DFT results

| Formula | Case | Method | Remark | Result |
|---|---|---|---|---|
| copper (111) (clean starting surface, added hydrogen coverage 1.5 nm⁻²) | recoil ejection of Cu from the surface, kick along the outward normal to the Cu atom, which has 9 Cu-Cu and 1 Cu-H bonds to the surface and lies 0.96 Å below the highest atom, 0.66 nm² cell at 0 K, one trajectory after a recoil of 4.851 eV | r2SCAN molecular dynamics | - | gain in potential energy (at 145.99 fs) 4.21 eV; gain in potential energy (at 192.19 fs) 4.34 eV |
| 1L-MoS₂ | one impact of a neutral 50 eV Ar atom, incident at 75° from the normal, on a line that passes 1.18 Å from S at the top and 0.63 Å from S at the top, slab at 0 K, depths below the host's highest atom, negative above it | r2SCAN molecular dynamics | one trajectory, not a mean | gain in potential energy (at 25.9 fs) 0.40 eV; gain in potential energy (at 30.1 fs) 0.61 eV; gain in potential energy (at 55.6 fs) 3.38 eV; gain in potential energy (at 61.7 fs) 6.12 eV; gain in potential energy (at 73.4 fs) 3.77 eV; gain in potential energy (at 95.6 fs) 1.86 eV |
| clean TiN(100) surface after addition of 5.6 H/nm² | recoil ejection of TiH from the surface, kick along the outward normal to the group TiH as a whole with ligands that it shared with its neighbours, which has 4 Ti-N and 3 H-Ti bonds to the surface and whose Ti lies 2.37 Å below the highest atom, 0.71 nm² cell at 0 K, one trajectory after a recoil of 9.044 eV | r2SCAN molecular dynamics | - | gain in potential energy (at 97.67 fs) 7.50 eV; gain in potential energy (at 127.53 fs) 7.57 eV; gain in potential energy (at 161.4 fs) 7.64 eV |
| molybdenum (110) (clean starting surface, added nitrogen coverage 14.3 nm⁻²) | recoil ejection of N from the surface, kick along the outward normal to the N atom, which has 2 N-Mo bonds to the surface and is outermost, 0.84 nm² cell at 0 K, one trajectory after a recoil of 8.372 eV | r2SCAN molecular dynamics | - | gain in potential energy (at 68.85 fs) 6.90 eV |
| bare amorphous Al2O3 | one impact of a neutral 15 eV Ar atom, incident along the normal, aimed at a point 0.1 Å from the highest atom, which is O, on a line that passes 0.10 Å from O at the top and 1.49 Å from Al 0.5 Å below the top, slab at 0 K, depths below the host's highest atom, negative above it | r2SCAN molecular dynamics | the total energy wasn't well conserved; one trajectory, not a mean; a learned potential made the glass | gain in potential energy (at 348.9 fs) 5.46 eV |
| amorphous HfO₂ surface with 6.7 nm⁻² OH, modified by OH→Cl replacement at 3.3 nm⁻² | recoil ejection of HfCl2 from the surface, kick along the outward normal to the group HfCl2 as a whole with ligands that it shared with its neighbours, which has 5 Hf-O and 2 Cl-Hf bonds to the surface and whose Hf lies 3.39 Å below the highest atom, 1.19 nm² cell at 0 K, one trajectory after a recoil of 19.18 eV | r2SCAN molecular dynamics | may be off, as the trajectory didn't conserve energy well; a learned potential made the glass | gain in potential energy (at 142.3 fs) 12.26 eV; gain in potential energy (at 184.3 fs) 12.42 eV; gain in potential energy (at 246.81 fs) 13.22 eV; gain in potential energy (at 370.31 fs) 12.35 eV; gain in potential energy (at 503.22 fs) 13.14 eV |
| rearranged form of amorphous InGaZnO4 with OH, then modified (OH replaced by F: 3.4 per nm²) | recoil ejection of InF from the surface, kick along the outward normal to the group InF as a whole, which has 4 In-O and 1 In-F bonds to the surface and whose In lies 1.99 Å below the highest atom, 1.16 nm² cell at 0 K, one trajectory after a recoil of 8.959 eV | r2SCAN molecular dynamics | may be off, as the trajectory didn't conserve energy well; a learned potential made the glass | gain in potential energy (at 193.3 fs) 6.23 eV; gain in potential energy (at 269.8 fs) 5.98 eV; gain in potential energy (at 335.8 fs) 6.84 eV; gain in potential energy (at 421.3 fs) 6.54 eV; gain in potential energy (at 497.8 fs) 6.42 eV |
| clean MgO(100) | one impact of a neutral 25 eV H atom, incident along the normal, on a line that passes 1.09 Å from O at the top and 1.11 Å from Mg at the top, slab at 0 K, depths below the host's highest atom, negative above it | r2SCAN molecular dynamics | one trajectory, not a mean | gain in potential energy (at 5.8 fs) 2.46 eV; gain in potential energy (at 6.7 fs) 5.62 eV; gain in potential energy (at 13.2 fs) 2.68 eV; gain in potential energy (at 18.4 fs) 16.90 eV; gain in potential energy (at 20.2 fs) 4.19 eV; gain in potential energy (at 27.8 fs) 5.22 eV |
| clean GaAs(110) surface after addition of 1.5 Cl/nm² | recoil ejection of AsCl from the surface, kick along the outward normal to the group AsCl as a whole, which has 3 As-Ga bonds to the surface and whose As lies 1.99 Å below the highest atom, 1.35 nm² cell at 0 K, one trajectory after a recoil of 6.19 eV | r2SCAN molecular dynamics | - | gain in potential energy (at 201.25 fs) 4.62 eV; gain in potential energy (at 277.16 fs) 4.36 eV |
| structurally rearranged amorphous Si₃N₄ surface bearing NH₂ and NH groups | one impact of a neutral 50 eV Ar atom, incident along the normal, on a line that passes 1.32 Å from N 3.1 Å below the top and 1.86 Å from N 2.8 Å below the top, slab at 0 K, depths below the host's highest atom, negative above it | r2SCAN molecular dynamics | one trajectory, not a mean; a learned potential made the glass | gain in potential energy (at 25.9 fs) 25.78 eV; gain in potential energy (at 32.7 fs) 23.63 eV; gain in potential energy (at 60.8 fs) 29.47 eV; gain in potential energy (at 107.5 fs) 28.72 eV; gain in potential energy (at 176.9 fs) 24.71 eV; gain in potential energy (at 219.8 fs) 21.79 eV |
| aluminum (100) (clean starting surface, added fluorine coverage 3.1 nm⁻²) | recoil ejection of AlF from the surface, kick along the outward normal to the group AlF as a whole with ligands that it shared with its neighbours, which has 7 Al-Al and 1 F-Al bonds to the surface and whose Al lies 3.82 Å below the highest atom, 1.27 nm² cell at 0 K, one trajectory after a recoil of 5.907 eV | r2SCAN molecular dynamics | - | gain in potential energy (at 155.12 fs) 3.78 eV; gain in potential energy (at 194.35 fs) 3.94 eV; gain in potential energy (at 249.92 fs) 3.92 eV; gain in potential energy (at 312 fs) 3.86 eV; gain in potential energy (at 347.32 fs) 4.83 eV |
| clean In₀.₅Ga₀.₅As(110) | recoil ejection of In from the surface, kick 25° from the outward normal at a random open azimuth to the In atom, which has 3 In-As bonds to the surface and lies 0.71 Å below the highest atom, 1.46 nm² cell at 0 K, one trajectory after a recoil of 6.46 eV | r2SCAN molecular dynamics | - | gain in potential energy (at 19.12 fs) 0.62 eV; gain in potential energy (at 37.14 fs) 1.66 eV; gain in potential energy (at 57.15 fs) 2.20 eV; gain in potential energy (at 82.14 fs) 2.55 eV; gain in potential energy (at 104.88 fs) 2.96 eV; gain in potential energy (at 129.34 fs) 3.41 eV |